formula	symmetry	theory	enthalpy of formation [eV per atom]
Sc4BiTeSeS	No. 10	PET-OMAD-S (machine-learned potential)	-1.40